compound	symmetry	system	method	remark	result
HgIn2Te2	P21/m	(001) surface, ending in Hg over InTe	r2SCAN+rVV10	-	E_surf 0.38 J m⁻²
Ta2VF12(010) surface	P-1	outermost layer a half-occupied layer of F, subsurface Ta, a half-occupied layer of F and V	r2SCAN+U+rVV10	-	E_surf 0.31 J m⁻²
Cs5BiMo4O16	C2/c	N on the O site, site 8f at 0.19 0.37 0.26	DD-RSH-CAM	-	(2+/3+) level relative to the valence band maximum 0.27 eV; (2+/3+) level's depth below the conduction band minimum 6.36 eV; (-/0) level relative to the valence band maximum 3.04 eV; (-/0) level's depth below the conduction band minimum 3.60 eV
CoSn-type RhPb(0001) surface	-	outermost layer Rh3Pb, subsurface 2 Pb	r²SCAN	-	electron work function 4.47 eV
2H-moly disulfide	-	Se on the S site paired with Re on the Mo site	r²SCAN	-	(0/+) level relative to the valence band maximum 0.80 eV; (-/0) level relative to the valence band maximum 1.12 eV
Sr3Cu2Ga4(001) surface	C2/m	outermost layer Ga, subsurface Sr and, on the other side, outermost layer Cu, subsurface Sr	r²SCAN	-	averaged surface energy E_surf 0.72 J m⁻²; mean direction-averaged surface stress (tensile positive) -0.1 N/m
Zr3Ge(100) surface	P42/n	outermost layer Zr, subsurface Ge and Zr	r²SCAN	-	E_surf 1.94 J m⁻²
SrRhTeO6	P312	(0001) surface, ending in half a plane of Sr over 3 O, from the bulk band edges	r²SCAN	-	ionization energy 3.45 eV
LaCoGe2	Cmcm	neutral Co vacancy, Co-rich	r²SCAN	-	formation energy E_f 0.45 eV
Ba2LaBiO6(001) surface	C2/m	outermost layer a half-occupied layer of La, subsurface O, from the bulk band edges	HSE	-	ionization energy 4.10 eV
Ba5Ta4O15	P-3m1	Ba vacancy, site 1a at 0 0 0	r2SCAN with HSE06 band edges	-	full width at half maximum of the emission band at room temperature for electron capture at charge -1 0.69 eV
monoclinic GaAlO3	C2/m	Mg on Ga's site	r2SCAN with HSE06 band edges	further charges may be stable	ZPL (e⁻ capture at q = 0) 3.58 eV; lattice relaxation energy for electron capture by the 0 charge state 1.26 eV; ⟨ħω⟩ (e⁻ capture, initial q = 0) 70 meV; Huang–Rhys factor S (lower bound, electron capture, q = 0) 18.1; classical energy barrier to non-radiative electron capture by the defect in charge state 0 1.06 eV; PL band maximum ħω_max for radiative capture of a CBM electron in charge state 0 2.32 eV